With HSE06-D3//r2SCAN+rVV10, we obtain for phenol adsorbed on α-cristobalite SiO2(101) with 2.4 OSiMe3 and 2.4 OH per nm² (coverage 0.61 per nm², intact) (remark: not checked against measurements; distant slab atoms move, so it may depend on the cell's size; one of several forms of this termination) an adsorption energy (negative if bound) of -0.93 eV.

Calculations on BuNH2 adsorbed on Si(100)-(2×1), with one H on each dimer atom (intact molecule, surface coverage 0.85 nm^-2) with rev-vdW-DF2//r2SCAN+rVV10 (remark: not checked against measurements) yield an adsorption energy (negative if bound) of -0.37 eV.

Calculations on NMe3 adsorbed on amorphous Al2O3 with 7.2 OH per nm² (coverage 0.90 per nm², intact) with ωB97M-V//r2SCAN+rVV10 (remark: not checked against measurements; one small patch, and a learned potential made the glass; the surface is metastable, as it has a lower form) yield an adsorption energy (negative if bound) of -1.50 eV.

With ωB97M-V//r2SCAN+rVV10, we obtain for NH3 adsorbed on hydroxylated monoclinic HfO2(-111), with 2.3 terminal OH and 2.3 bridging OH per nm² (coverage 0.76 per nm², intact) (remark: not checked against measurements) an adsorption energy (negative if bound) of -1.49 eV.